Simulation summary

1. germanium (Ge), H_i-Al_Ge complex, at the measured lattice, charge 0, Cs symmetry, atom: the defect's Al, with 1 H and 3 Ge as neighbours: DFT (r2SCAN) (remark: the cell may be too small) single-atom (Einstein) wavenumber (stiffest axis, with all other atoms held) 364 cm-1, single-atom (Einstein) wavenumber (middle axis, with all other atoms held) 364 cm-1, single-atom (Einstein) wavenumber (softest axis, with all other atoms held) 285 cm-1